Computed values

- Ag2O2Pb (space group C2/c): r2SCAN total magnetic moment per atom 0.0 μB/atom
- Al6C6Ca2Sr (space group P-31m): r2SCAN G-modulus 113 GPa, E 262 GPa
- Mn2Na2O7Si2 (space group P21/c): r2SCAN+U total magnetic moment per atom 0.0 μB/atom
- Ag2CdSnSe2S2 (space group Pm), (011) surface: r2SCAN+rVV10 surface formation energy 0.5 J/m^2
- Ca6O26P6Sr4 (space group P3): r2SCAN density 3.57 g cm⁻³, formation energy ΔEcp relative to the most competing phases 17 meV/atom, cohesive energy 5.79 eV atom⁻¹
- Li7Ta7WO24 (space group R3): r2SCAN incompressibility 124 GPa
- As2BaPb2 (space group R-3m): vdW-DF3-opt2 volume 32 Å³/atom
- Mg5Mn2O8 (space group Immm): r2SCAN+U total magnetic moment per atom 0.0 μB/atom